When the (110) surface plane of Cr3Ge in Pm-3n (terminated by half a layer of Ge, with Cr beneath) is calculated with r2SCAN, the work function is 4.6 eV.